* CoTa2O6 in C2/m, -2.4% biaxial strain in the (001) plane: PBEsol largest spin moment on one atom 2.590 μB, energy relative to the unstrained cell 11.29 meV/atom, mean in-plane stress, positive in tension -5.937 GPa